First-principles data

Task: estimate the r2SCAN+rVV10 result for a film of hexagonal BN(0001) on trigonal MgBr2(0001).
Answer: work of separation W_sep 0.257 J m-2, shortest interatomic distance across the interface 3.49 Å and interface dipole Δ -0.0665 eV

Q: What does r2SCAN+rVV10 give for Fm-3m CaO(100) on P63/mmc InGaO3(10-12)?
A: The work of separation W_sep is 1.35 J m-2, the shortest interatomic distance across the interface is 2.12 Å and the interface dipole Δ is -2.79 eV.

Task: estimate the r2SCAN+rVV10 with HSE06 band edges result for a hexagonal Ti(0001)/orthorhombic PbO(100) stack (remark: this method failed a lab check: a barrier's change between two metals on one substrate).
Answer: electron Schottky barrier 0.440 eV and hole Schottky barrier 2.46 eV

Q: What does r2SCAN+rVV10 give for a film of hexagonal Zn(0001) on hexagonal AlN(10-10)?
A: The shortest interatomic distance across the interface is 2.00 Å and the interface dipole Δ is 0.450 eV.

Task: estimate the r2SCAN+rVV10 result for a film of monoclinic Y2GeO5(10-1) on monoclinic HfO2(11-1).
Answer: work of separation W_sep 1.59 J m-2, shortest interatomic distance across the interface 1.96 Å and interface dipole Δ -0.812 eV

Task: estimate the r2SCAN+rVV10 with HSE06 band edges result for cubic CsF(100) with a cubic LiI(100) overlayer.
Answer: VBO (LiI relative to CsF) 1.16 eV and CBO (LiI relative to CsF) -1.22 eV

Q: What does r2SCAN+rVV10 with HSE06 band edges give for Fm-3m Pt(111) on Pnma SnSe(100) (remark: this method failed a lab check: a barrier's change between two metals on one substrate)?
A: The electron Schottky barrier is 0.336 eV and the hole Schottky barrier is 0.647 eV.

Q: What does r2SCAN+rVV10 give for a film of cubic Au(111) on tetragonal CuAlS2(101) (remark: this method failed a lab check: work of separation)?
A: The work of separation W_sep is 1.05 J m-2.